Simulation summary

Tl$_{2}$BeSiS$_{4}$ in C2
functional: DFT-r2SCAN
calculated Kane energy parameter of the lowest vertical band-to-band transition: 0.91 eV

CaScAu$_{2}$ in Fm-3m
functional: DFT-r2SCAN
resistivity ρ at 300 K: 17.2 μΩ cm

NF$_{3}$ in P2$_{1}$3
functional: the Bethe-Salpeter equation for an X-ray absorption spectrum (on r2SCAN's bands)
BSE absorption cross-section at the first N K-edge peak: 24.64 Mb

In$_{3}$S$_{4}$ in Cmmm
functional: DFT-r2SCAN
transport spin polarization (negative if minority spins dominate): 0.00 %
smallest principal plasma frequency: 3.84 eV
ω$_{p}$ (maximum over directions): 4.29 eV
bulk resistivity times mean free path, ρ$_{0λ}$: 31.7 10⁻¹⁶ Ω m²
minimum ρλ over the transport axes: 29.3 10⁻¹⁶ Ω m²
ρλ along the worst axis: 35.4 10⁻¹⁶ Ω m²

TmMgGa in P-62m
functional: DFT-r2SCAN
formation energy: -0.55 eV per atom

AgBiS$_{2}$ in R-3m
functional: DFT-HSE06
calculated minimum direct energy gap: 1.86 eV
calculated SOC-corrected band gap: 0.68 eV
experiment: AgBiS2 (phase not stated): band gap = 0.9 eV (reflectivity)

Lu$_{3}$Pd$_{7}$Au$_{2}$ in P4/mmm
functional: r2SCAN+rVV10
atomic volume: 16.7 Å^3/atom

CuS in R-3m
functional: r2SCAN+D4
net magnetic moment μ: 0.00 Bohr magnetons per atom

MgNiO2 in P4/nmm
functional: Boltzmann equation in the hybrid HSE06
off-diagonal share of the lattice thermal conductivity at 300 K in an HSE06 BTE calculation: 1.35 %
average phonon linewidth-to-frequency ratio at 300 K from the Boltzmann transport equation with HSE06: 1.16 %

chalcopyrite MgSiP$_{2}$ in I-42d
functional: DFT-r2SCAN
mass density: 2.28 g/cc
decomposition energy (negative if stable): -76 meV/atom
cohesive energy: 3.82 eV per atom
experiment: density = 2.3 g/cm³ (chalcopyrite, 298 K, X-ray)

Ag$_{2}$Zn$_{2}$ThSiO$_{4}$(AsO$_{4}$)$_{2}$ in C2/c, (10-1) face
functional: DFT-r2SCAN
remark: perhaps lowered by a distortion
surface energy γ: 0.64 J m⁻²

LiAlC in Pnma, carriers: electrons
functional: a thermal average over PBEsol's bands (fitted to HSE06's)
HSE06 conductivity effective mass of electrons: 0.320 m_e

CoSc$_{6}$N$_{4}$ in I4/mmm
functional: DFT-r2SCAN
mass density: 4.39 g/cc
decomposition energy (negative if stable): 0 meV/atom
cohesive energy: 6.02 eV per atom
density of states at the Fermi energy: 0.19 per eV per atom

Y$_{4}$CoSc$_{3}$W$_{4}$O$_{24}$ in P1, (001) face, non-spin-polarized
functional: r2SCAN+rVV10
surface energy γ: 1.57 J m⁻²

Co₇ZnB₄ (120) surface in Amm2
functional: DFT-r2SCAN
surface energy γ: 2.52 J m⁻²

SrOs$_{3}$RhB$_{4}$ in P-1, (100) face
functional: DFT-r2SCAN
work function Φ: 4.86 eV

Na$_{2}$YS$_{2}$ in P-3m1
functional: DFT-r2SCAN
bulk elastic modulus: 26 GPa

Rb$_{3}$NaEr$_{2}$(IO$_{3}$)F$_{9}$ in R3m, gap: G0W0
functional: the Bethe-Salpeter equation (on r2SCAN's bands, from G0W0's gap)
remark: 4f levels left out
calculated lowest dipole-allowed excitonic transition energy (using the G_0W_0 gap): 6.03 eV

MoON in I4$_{1}$md
functional: DFT-r2SCAN
atomic volume: 12.6 Å^3/atom

BaTa$_{2}$O$_{6}$ in P4/mmm
functional: DFT-HSE06
calculated minimum direct energy gap: 4.01 eV
experiment: BaTa2O6 (tetragonal, P4/mbm): band gap = 3.8 eV

LiHf$_{3}$N$_{4}$ in Pm-3m
functional: r2SCAN, for the best-conducting or the mean polarisation
interband onset energy (interband ε₂ = 1, best-conducting or average polarisation): 2.62 eV
lowest plasmon energy for the most conductive or the average polarisation: 1.87 eV

ZrAl$_{3}$C$_{3}$ in P6$_{3}$/mmc
functional: DFT-r2SCAN
smallest eigenvalue of the plasma frequency tensor: 0.94 eV
E$_{p}$,mid/E$_{p}$,max of the three principal plasma energies: 1
flat-surface absorptance averaged over the solar spectrum: 57 %
T$_{vis}$ (daylight, 10 nm thick film): 61 %
localized surface plasmon resonance quality factor −ε$_{1}$/ε$_{2}$ at 633 nm: 0.00
reflectance (633 nm): 20 %

TaAs in P-6m2, (20-21) surface
functional: r2SCAN+rVV10
surface energy γ: 2.44 J m⁻²

Ca$_{6}$CBi$_{2}$ in Fm-3m, temperature: 900, bands: hse06, carriers: holes, doping: 19
functional: r2SCAN's bands fitted to HSE06's (with spin-orbit coupling)
band-gap energy of the bands employed, from HSE06 with spin-orbit coupling (SOC): 0.76 eV